YHfGe4 (Amm2) by r2SCAN -> optical dielectric constant (real part, 633 nm) -0.65, imaginary permittivity ε″ at 633 nm 20